Q: What does DFT (PBEsol) give for USi₃ (uranium silicide) [Pm3̄m] (+0.5% isotropic strain within the (001) plane) (remark: without LO-TO splitting)?
A: The highest optical phonon frequency at Γ is 325 cm^-1.

Task: estimate the PET-MAD-S 1.6 (machine-learned potential) result for MgGeP₂ [I4̄2d].
Answer: atomic volume 22.2 Å³/atom

Task: estimate the r2SCAN+SOC result for antiperovskite FeCo₃N.
Answer: DOS near EF (about ±0.2 eV) 0.595 states/eV per atom, max. atomic spin moment ms 3.229 μB and magnitude of the largest atomic orbital magnetic moment 0.064 μB

Task: estimate the r2SCAN meta-GGA result for Y₃Ga₅O₁₂ garnet.
Answer: ρ_calc 5.788 g/cm^3, average nearest-neighbor distance ⟨dNN⟩ 1.934 Å, unit cell dimension a 12.28 Å and average distance from the Ga site to its first coordination shell 1.918 Å
In experiments on it, the density is 5.79 g/cm³ (single crystal) and a = 12.27 Å (garnet).

Task: estimate the DFT (PBEsol) result for Hf2VW3 [P4/mmm].
Answer: softest optical mode frequency at q = 0 (negative if unstable) 49.58 cm^-1

Task: estimate the PBEsol0 result for Mg₂Cd₃S₃Se₂ [Imm2] (+1% uniaxial strain parallel to [001]).
Answer: calculated direct band gap 2.877 eV

Q: What does optB86b-vdW give for the Au-Cd compound Au₈Cd₃ [C2/m] (constrained to the Au₈Ag₃ lattice)?
A: The DOS near EF (about ±0.4 eV) is 0.283 states/eV per atom.

Q: What does r2SCAN meta-GGA give for Ag₂SnSbSe₄ [P2/m] (-3.6% isotropic strain within the (001) plane)?
A: The atomic volume is 22.6 Å³/atom.

Q: What does PET-MAD-S 1.6 (machine-learned potential) give for Ta5Nb4 [I4/mmm] (-1.5% uniaxial strain along [001])?
A: The strain-induced change in total energy is 0.853 meV/atom and the uniaxial stress σ (positive in tension) is -0.955 GPa.

Q: What does r2SCAN meta-GGA give for Rb₂AgP (rubidium silver phosphide) [Cmcm]?
A: The transverse wave speed cT in a polycrystalline solid is 1.573 km s⁻¹ and the elastic Debye temperature θD is 166.0 K.

Q: What does PET-OMat-S (machine-learned potential) give for PtCuPTe₂ [Cmc2₁] (+2% isotropic strain within the (100) plane)?
A: The strain-induced change in total energy is 6.353 meV/atom and the half-trace of the in-plane stress tensor (compression negative) is 2.282 GPa.

Q: What does r2SCAN meta-GGA give for AgFe₄MnSe₈ (silver iron manganese selenide) [F4̄3m] (remark: not the ground state)?
A: The formation energy per atom is -0.30 eV per atom.

Q: What does DFT (PBEsol) give for NiCu6Zn [P4/mmm] (-0.75% biaxial strain in the (001) plane)?
A: The atomic volume is 11.4 Å³/atom.

Q: What does rev-vdW-DF2 give for CIF₃ [Cmc2₁] (remark: doubtful: two programs disagree under rev-vdW-DF2)?
A: The atomic volume is 19.6 Å³/atom.

Q: What does HSE06 hybrid DFT give for As₃N₅ [C2/c] (under 15 GPa)?
A: The calculated energy band gap is 3.03 eV.

Q: What does r2SCAN meta-GGA give for Pb₂CdSSe₂ [I4mm] (-1.6% isotropic strain within the (001) plane)?
A: The atomic volume is 25.9 Å³/atom.